DFT results

r2SCAN+rVV10 gives Ba8As5O (I-4, No. 82) a V/N of 33.4 Å³ per atom.
r2SCAN+U+rVV10 predicts that Rb2CuBr3Cl (Immm) has a V/N of 30.1 Å³ per atom.
r2SCAN meta-GGA gives Pt6AlGe (I-42m, No. 121) a V/N of 15.0 Å³ per atom.
r2SCAN meta-GGA predicts that LaSc4 (I4/m, No. 87) has a V/N of 27.1 Å³ per atom.
r2SCAN meta-GGA gives La2NiRh2 (Cmce, No. 64) a V/N of 20.6 Å³ per atom.
r2SCAN meta-GGA gives MgIn6Sn (P4/mmm, No. 123) a V/N of 25.4 Å³ per atom.
r2SCAN+U gives Sr2La3Co4FeO15 (R3m, No. 160) a V/N of 11.3 Å³ per atom.
r2SCAN meta-GGA gives SrPd4Pt (Cmmm, No. 65) a V/N of 18.6 Å³ per atom.
r2SCAN meta-GGA gives Hf6FeBi2 (P-62m, No. 189) a V/N of 21.4 Å³ per atom.
r2SCAN+rVV10 predicts that TlCeAlSe4 (P2_1/m, No. 11) has a V/N of 27.4 Å³ per atom.
r2SCAN+U predicts that CoW(PO4)2 (P21/m) has a V/N of 11.8 Å³ per atom.
r2SCAN meta-GGA gives PtAu2Zn6 (Fmmm) a V/N of 14.8 Å³ per atom.